DFT results

compound & symmetry & case & functional & remark & result \\
\hline
CdO & Fm-3m & - & LDA & doubtful & average DOS within approximately ±0.4 eV of the Fermi level 0.047 states/eV per atom \\
ordered W₀.₅Mo₀.₅Te₂ & - & Ta_Mo in a sheet, 16.7% Ta & PBEsol & doubtful: the average over energy may be far from the value at the Fermi level itself, and can even change the other way & average DOS within approximately ±0.4 eV of the Fermi level 0.284 states/eV per atom \\
HfSn₂STe₃Se₂ & - & isolated sheet & PBEsol & - & average DOS within approximately ±0.4 eV of the Fermi level 0.252 states/eV per atom; mixing enthalpy ΔH_mix with respect to HfSn₂SSe₅ and HfSn₂STe₅ in the same 2D structure 21.76 meV atom⁻¹ \\
TaNbC & P3m1 & Sc_Nb (site 1 of 3), 16.7% Sc & r2SCAN & - & average DOS within approximately ±0.4 eV of the Fermi level 0.399 states/eV per atom \\
HfTiN2 & P4/mmm & - & SCAN & - & average DOS within approximately ±0.4 eV of the Fermi level 0.390 states/eV per atom \\
LiIn & Pm-3m & neutral In-on-Li antisite, 32-atom cell & SCAN & - & average DOS within approximately ±0.4 eV of the Fermi level 0.293 states/eV per atom \\
RuAl & R-3m & V_Ru⁰, under -1.5% of biaxial strain in the (111) plane, 32-atom cell & PBE & - & average DOS within approximately ±0.4 eV of the Fermi level 0.699 states/eV per atom \\
ZrMoS₄ & P-6m2 & P_S (next to 3 Zr), under -1.6% of biaxial strain in the (0001) plane, 1 in 16 & r2SCAN+D3(BJ)-ATM & - & average DOS within approximately ±0.4 eV of the Fermi level 0.194 states/eV per atom \\
TiIrO₄ & Cmmm & V_Ti⁰, 24-atom cell & PBEsol & - & average DOS within approximately ±0.4 eV of the Fermi level 0.550 states/eV per atom \\
WGeSi & Pm & V_W⁰ (site 4 of 4), 24-atom cell & PBE & - & average DOS within approximately ±0.4 eV of the Fermi level 0.174 states/eV per atom \\
HfTaSi₄ & P2₁/m & - & PBE & - & average DOS within approximately ±0.4 eV of the Fermi level 0.397 states/eV per atom \\
β-Ti₃Au & - & Hf_Ti, 8.33% Hf & r2SCAN & - & average DOS within approximately ±0.4 eV of the Fermi level 0.988 states/eV per atom \\